Simulation summary

When cerium-doped Hf0.5Zr0.5O2 in the polar Pca2_1 phase, Ce on 6.25% of cation sites ((111) film at +1% biaxial strain, one quasi-random Hf15Zr15Ce2O64 cell, single domain, axis 1 the long one and 3 along the polarization as counted from fluorite) is calculated with r2SCAN+rVV10, the clamped-ion piezoelectric constant e33 is 0.64 C/m², the internal-strain part of the piezoelectric constant e33 is -2.11 C/m² and the clamped-ion elastic constant C33 is 420 GPa. When GaN (wurtzite), Lu content 33.3% of cation sites ((0001) film at -2% biaxial strain, one quasi-random Ga32Lu16N48 cell, single domain) is calculated with r2SCAN+rVV10, the clamped-ion piezoelectric constant e33 is -0.91 C/m², the internal-strain part of the piezoelectric constant e33 is 2.07 C/m² and the clamped-ion elastic constant C33 is 374 GPa. When Mg-Si co-doped wurtzite Al0.75Sc0.25N with 8.33% Mg and 8.33% Si on the cation sites (stress-free, one quasi-random Al28Sc12Si4Mg4N48 cell, single domain) is calculated with r2SCAN+rVV10, the clamped-ion piezoelectric constant e33 is -0.49 C/m², the internal-strain part of the piezoelectric constant e33 is 2.75 C/m² and the clamped-ion elastic constant C33 is 388 GPa. We ran r2SCAN+rVV10 on polar orthorhombic (Pca21) ZrO2 with Sc on 6.25% of the cation sites and V on 6.25% of the cation sites (stress-free, one quasi-random Zr28Sc2V2O64 cell, single domain, axis 1 the long one and 3 along the polarization as counted from fluorite) and found that its clamped-ion piezoelectric constant e33 is 0.59 C/m², its internal-strain part of the piezoelectric constant e33 is -2.83 C/m² and its clamped-ion elastic constant C33 is 431 GPa. We ran r2SCAN+rVV10 on wurtzite GaN with La on 16.7% of the cation sites ((0001) film at -1% biaxial strain, one quasi-random Ga40La8N48 cell, single domain) and found that its clamped-ion piezoelectric constant e33 is -1.02 C/m², its internal-strain part of the piezoelectric constant e33 is 1.80 C/m² and its clamped-ion elastic constant C33 is 381 GPa. When polar orthorhombic (Pca21) Hf0.5Zr0.5O2 with N on 3.12% of the anion sites and compensating vacancies on 1.56% of the O sites ((001) film at 0% biaxial strain, one quasi-random Hf16Zr16O61N2 cell, single domain, axis 1 the long one and 3 along the polarization as counted from fluorite) is calculated with r2SCAN+rVV10, the clamped-ion piezoelectric constant e33 is 0.61 C/m², the internal-strain part of the piezoelectric constant e33 is -1.77 C/m² and the clamped-ion elastic constant C33 is 441 GPa. When Al0.83Sc0.17N (wurtzite), Y content 8.33% of cation sites (stress-free, one quasi-random Al36Sc8Y4N48 cell, single domain) is calculated with r2SCAN+rVV10, the clamped-ion piezoelectric constant e33 is -0.50 C/m², the internal-strain part of the piezoelectric constant e33 is 2.66 C/m² and the clamped-ion elastic constant C33 is 385 GPa. We ran r2SCAN+rVV10 on ZrO2 in the polar orthorhombic Pca2_1 structure with La replacing 6.25% of the cations and O vacancies on 1.56% (compensating) and 3.12% (uncompensated) of the O sites (stress-free, one quasi-random Zr30La2O61 cell, single domain, axis 1 the long one and 3 along the polarization as counted from fluorite) (remark: the gap is narrow, which makes responses unsure) and found that its clamped-ion piezoelectric constant e33 is 0.58 C/m², its internal-strain part of the piezoelectric constant e33 is -2.45 C/m² and its clamped-ion elastic constant C33 is 393 GPa.